bare RuAl(110), surface Ru atom (bonded to 6 Al and 4 Ru, and to Cl and Al of the adsorbate; 0.1 Å above the adsorbate-free surface's top heavy atom) beside reacted AlCl3 (split into AlCl2 (on Ru) and Cl (on Al and Ru)), coverage 1.00 per nm² by r2SCAN ΔSCF on r2SCAN+rVV10 geometries (remark: its lab check passed, but had no case like this; its calibration, in a metal, may not carry over; other products may be lower) => Ru 3d5/2 binding energy (referenced to the Fermi level, calibrated to one measured line) 278.79 eV
Ru(0001), with a quarter layer of O in hcp hollows (2×2), surface Ru atom (bonded to 9 Ru, and to 2 C of the adsorbate; 1.2 Å below the adsorbate-free surface's top heavy atom) beside the adsorbed product of the step RuCp2 → C10H9Ru* + H* (RuCp2 dissociates at a C-H bond of a ring), coverage 0.99 per nm² by PBEsol ΔSCF on r2SCAN+rVV10 geometries (remark: its lab check passed, but had no case like this; the product may have lower forms) => Ru 3d5/2 binding energy (referenced to the Fermi level, calibrated to one measured line) 279.63 eV, E_B(Ru 3d5/2) − E_B(substrate Ru 3d5/2) -0.36 eV